bare Ru(0001) slab, C atom (bonded to 3 H and N; one of 2 alike) of intact adsorbed HNMe2, coverage 0.99 per nm²
functional: r2SCAN+rVV10
shortest bond length C-H: 1.09 Å
longest bond length C-H: 1.10 Å
bond length C-N: 1.47 Å
height above the adsorbate-free surface's top heavy atom: 2.9 Å